Calculated properties

r²SCAN gives a Zn atom (bonded to 4 O; 3.28 Å from the defect) at interstitial H (charge -1; as a hydroxyl; nearest metals Ga at 2.4 Å, In at 2.5 Å, In at 2.8 Å, In at 3.2 Å and Zn at 3.3 Å) in amorphous InGaZnO4 cooled from the melt at 3 K/ps (remark: such values missed their lab check; a learned potential made the glass; it may ionize in a larger cell; metals trap two of the electrons, and in HSE06 such forms are almost never as stable as charge +1; includes a lasting rearrangement of the glass) a quadrupole coupling C_Q of ⁶⁷Zn of -26.5 MHz and a field-gradient asymmetry η of 0.46. r²SCAN+rVV10 predicts that the reaction O-H* + Si3H8 → O-SiH(SiH3)2* + H2 on methylated amorphous SiO2 with 2.8 Si-CH3/nm² and 1.4 OH/nm² (model of SiOCH) (A = 1.45 nm² per cell) (remark: not checked against measurements; one patch of a glass that a learned potential made; the slab may have a lower form) has a reaction energy (from the separated reactants to the adsorbed products) of -1.02 eV, a reaction energy (from the separated reactants to the separated products) of -0.97 eV and a desorption energy of the gaseous product of 0.05 eV. RPBE gives intragranular diffusion of S in bulk Cu (remark: the same calculation in r2SCAN missed its lab check) a migration barrier of the pair of substitutional S and a vacancy on Cu sites of 0.64 eV. transition-state theory on optB88-vdW//r²SCAN+rVV10 gives the reaction CF3C2H4SH → C3H4F3S* + H* (by S-H scission) on bare Mo(110) (1.12 nm² cell, gas at 10 Pa) (remark: r2SCAN+rVV10 missed its lab check on sticking probabilities) a log10 of the net rate per site in s⁻¹, ignoring competing reactions (150 °C) of 4.4, a log10 of the net rate per site in s⁻¹, ignoring competing reactions (250 °C) of 4.3, a log10 of the net rate per site in s⁻¹, ignoring competing reactions (350 °C) of 4.3 and a log10 of the net rate per site in s⁻¹, ignoring competing reactions (450 °C) of 4.2. PBE0-D3(BJ)//ωB97X-D3(BJ) predicts that the gas-phase dissociative ionization e⁻ + MeOH → CH2OH⁺ + H + 2 e⁻ (parent molecule: methanol) has a thermochemical threshold energy at 0 K of 11.56 eV. RPBE//rev-vdW-DF2 predicts that the dissociation of adsorbed SiCl3I into adsorbed SiCl3 and adsorbed I on the Si-terminated (021) surface of C49-TiSi2 (indexed with a < c < b) has an energy of the transition state relative to the gas-phase reactant of 0.64 eV. RPBE predicts that a single Co adatom on Co(0001) with Cu in a quarter of its top layer (remark: the added element's arrangement is assumed) has a distance to the nearest Co atom (at the easiest hop's saddle) of 2.18 Å, a height above the clean surface's outermost atom (at the easiest hop's saddle) of 1.65 Å, a Bader charge (at the easiest hop's saddle) of 0.11 e and a magnitude of its Hirshfeld spin moment (at the easiest hop's saddle) of 2.19 μB. r²SCAN+rVV10 gives the reaction AlI* + F* + HI(g) → AlI2* + HF(g) at a top Al atom (originally bonded to 5 F) on α-AlF3(01-12) at its fivefold site (1.92 nm² cell) (remark: not checked against measurements; a state may be metastable) a reaction energy of the ligand's uptake of 1.25 eV. B2GP-PLYP-D3(BJ)//ωB97X-D3(BJ) gives F⁺ fragment ion production via e⁻ + HfOF2 → HfOF + F⁺ + 2e⁻ in the gas phase (remark: not checked against measurements) a thermochemical threshold energy at 0 K of 23.65 eV. HSE06 (relaxed in HSE06) predicts that an interstitial N2 molecule in amorphous In-Ga-Zn oxide (In:Ga:Zn = 2:1:1) (at a site beside a void where it rests at charge 0 as an N2 molecule, with N bonded to In at 2.43 Å, and N bonded to no metal, Fermi level at the conduction band minimum, against N2 gas) (remark: a learned potential made the glass; not checked against measurements; without dispersion; one site in one model) has a formation energy (charge 0) of 2.14 eV. r²SCAN+rVV10 gives InMe3 adsorbed on Si0.5Ge0.5(100)-(2×1), with one Cl on each dimer atom (non-dissociative adsorption, θ = 0.82 nm⁻²) (remark: not checked against measurements; partly dissociated, with a bond stretched by over 18%; one random arrangement of the alloy; at best metastable, as a reacted form is lower in r2SCAN+rVV10; a bond of the surface opens) an adsorption energy (negative if bound) of -0.56 eV. HSE06 predicts that an interstitial lithium atom in c-indium sesquioxide (in the lowest-lying minimum on its diffusion path) (remark: not checked against measurements) has a lowest principal value of the elastic dipole (positive if it expands the crystal) (charge +1, Fermi level at the valence band top) of 4.7 eV, a middle principal value of the elastic dipole (positive if it expands the crystal) (charge +1, Fermi level at the valence band top) of 5.7 eV and a highest principal value of the elastic dipole (positive if it expands the crystal) (charge +1, Fermi level at the valence band top) of 7.7 eV. HSE06 predicts that an O vacancy near the interface of amorphous SiO2 on amorphous InGaZnO4 (model 2) (1.7 Å into the amorphous SiO2 from interface 1, at a site bonded to 2 Si) (remark: one site in one model) has a net spin moment (charge state +2) of 0.00 μB and a shortest distance across the vacancy, Si-Si (charge state +2) of 4.53 Å. DLPNO-CCSD(T)/CBS//B3LYP-D4 plus ωB97M-V/SMD solvation gives the Si–Si cleavage step in silicon wet etching by aqueous HF with H3O⁺ (cluster model Si(SiH3)F2-SiH3) (3 additional explicit water molecules, 1 M preassociated etchant, direct pathway without an adduct, not the lowest pathway found) (remark: this method missed its lab check) a Gibbs energy barrier at 25 °C (largest rise from the reactants or any minimum reached first) of 127.8 kJ/mol. B2GP-PLYP-D3(BJ)//ωB97X-D3(BJ) gives the gas-phase dissociation TiCp(NH2) → TiCp + NH2 (remark: not checked against measurements; a ground state's spin is unsure) a bond dissociation energy at 0 K of 4.25 eV. r²SCAN+rVV10//rev-vdW-DF2 predicts that SiH2Cl* → SiH2* + Cl* on the Si-terminated (10-11) surface of hexagonal MoSi2 (remark: not checked against measurements; a pose with a barely broken bond is lower) has a reaction energy (each species adsorbed separately) of -0.70 eV.